tetragonal Sc3Zn2Ga (space group P4/mmm); SevenNet-l3i5 (machine-learned potential) (remark: without LO-TO splitting); highest zone-center phonon 181 cm⁻¹
C15 NbCo2, substitutional Bi on the Nb site (Bi_{Nb}), substituted fraction x = 1/8; HSE06 hybrid DFT; substitution energy 1.0 eV
TiV2Sn (space group P42/mmc); DFT (PBEsol) (remark: doubtful: the cell is unstable against strain in DFT); elastic constant C11 230.2 GPa; elastic constant C12 86.92 GPa; elastic constant C13 121.2 GPa; elastic constant C33 240.8 GPa; elastic constant C44 -37.89 GPa
TaPtSSe3 (space group P3m1), Cl substituting for Se (site 3 of 3), 1 in 12; MS1; density of states within about 0.4 eV of the Fermi level 0.407 states/eV per atom